Calculated properties

(101)-oriented alpha-cristobalite SiO₂ with 4.9 Q3 Si-OH surface sites per nm², band of the Si-O stretch of O bonded to Al and Si (mixed with the bend of OH bonded to Al and Si; one mode per cell) at the reacting site after the step O-SiMe3* + AlMe2(OiPr) → O-AlMe(OiPr)* + SiMe4 (earlier: SiMe3(NMe2) binds at O-H and loses NMe2 as HNMe2), A_cell = 1.6 nm² / rev-vdW-DF2 (remark: the product may have lower forms) / ⟨d⟩ of the stretching bonds: 1.599 Å
isolated slab with 6 metal-atom layers built from bulk ferroelectric Pca21 Hf₀.₅Zr₀.₅O₂ in the (001) orientation, polar c axis, layer-by-layer Hf/Zr ordering, NH₂⁻ and H⁺ adsorbed on the positive and negative faces respectively, each at 1 per 26 Å² / LDA on r²SCAN+rVV10 geometries (remark: not checked against measurements; rough, as the bare film leaves this phase) / ΔE per surface charge pair added by NH₃ uptake, vs. the bare slab (negative if favorable): -0.845 eV
polar dissociation channel e⁻ + SiCl₂(THF)(g) → SiCl(THF)⁺(g) + Cl⁻(g) + e⁻, thf: tetrahydrofuran / CCSD(T)//ωB97X-D3(BJ) (remark: not checked against measurements) / thermochemical reaction threshold ΔE(0 K): 6.48 eV
the second transition state in the aqueous cleavage of the Si-O bond of SiF-O at a corner of the prism Si6O9, on the edge between its two triangles, whose other corners bear H (a cluster model of SiO2) by HF with H3O⁺, 3 further explicit waters, etchant at 1 mol/L, its parts already together, associative path; at this point: Si-O breaks and H transfer / ωB97M-V/SMD//B3LYP-D4 / Wiberg index of the scissile Si–O bond to the leaving group: 0.27 / intrinsic atomic orbital (IAO) charge on the Si center: 2.01 e / IAO charge on the leaving O: -0.87 e